DFT results

Within DFT-r2SCAN, the (11-20) surface of CoAgCu2 (R3m) (6.5 Å film) is found to have a surface formation energy of 1.4 J m⁻².
A Pb-on-Cu substitution (PbCu) in CdCu2GeS3Te (Cm, No. 8) (1/8 substitution) was studied in DFT-PBEsol, where its substitution energy E_sub equals 1.1 eV.
Within r2SCAN+D3(BJ), a neutral native Al interstitial (Al_i) in Al7P2As3Sb2 (R3m, No. 160) (vs. pure elements, 56 atoms/cell) (remark: doubtful: it includes the strain energy of another functional's geometry) is found to have an E_f of 3.3 eV.
Within PET-MAD-S 1.6 (machine-learned potential), a (110) slab of HfCs2Cl4Br2 (C2/m, No. 12) (slab thickness = 12.7 Å) is found to have a surface formation energy of 0.1 J m⁻².
Within optB88-vdW, a (11-20) slab of GaAl5 intermetallic (P-6m2, No. 187) (slab thickness = 5.7 Å) is found to have a vacuum work function of 3.9 eV.
Within DFT (LDA), a sheet of ZrP2O6F2 (P-3m1, No. 164) (2 ML) is found to have a calculated VBM–CBM gap of 4.2 eV.
Within r2SCAN+rVV10, a sheet of InSeF (C2/m) (2 layers) is found to have an IP of 6.4 eV.
Within r2SCAN+D3(BJ)-ATM, TiW intermetallic (R3, No. 146) (remark: doubtful: the average over energy may be far from the value at the Fermi level itself, and can even change the other way) is found to have a D(E) averaged from about 0.4 eV below to about 0.4 eV above EF of 0.944 states/eV per atom.